First-principles data

At the PBEsol level, Al substituting for Ir at the coincidence interface of IrAl(110) with O-terminated α-quartz SiO2(0001) (one antisite atom per 1.27 nm², matched at 10:6 surface cells, rotated by 0°, SiO2 strained by 1.4% and -0.6%) (remark: the same calculation in r2SCAN missed its lab check; an idealized interface, with no sites tried inside the SiO2; the partner has distorted; the conductor would break within itself first; the fracture surfaces are metastable; the bare oxygen-rich face may have a lower form) shows a negative of the Rice–Wang embrittling potency for an antisite atom on the IrAl fracture surface of 0.70 eV.
According to r2SCAN, Si substituting for W at the tetragonal WSi$_{2}$(110)/Ti-terminated TiN(111) coincidence interface (one antisite atom per 0.71 nm², 4:9 coincidence of surface cells, 0.2° rotation, TiN strained by 1.2% and 0.4%) (remark: this method missed its lab check; an idealized interface, with no sites tried inside the TiN; the conductor would break within itself first) has a negative of the Rice–Wang embrittling potency for an antisite atom on the TiN fracture surface of -0.77 eV and a change in work of separation normalized by interface area, antisite atom on the TiN fracture surface of -0.17 J/m².
According to RPBE, substitutional Ti_Si at the coincidence-site interface of C54-structure TiSi$_{2}$(001) with the (0001) surface of Ru (one antisite atom per 0.79 nm², matched at 1:3 surface cells, rotated by 29.9°, Ru strained by 2% and 1.4%, with a the shortest axis and c the longest) (remark: the same calculation in r2SCAN missed its lab check; an idealized interface, with no sites tried inside the Ru; the conductor would break within itself first) has a ΔW$_{sep}$ (Rice–Wang) per antisite atom, antisite left on the Ru fracture surface, <0 embrittling of -0.19 eV.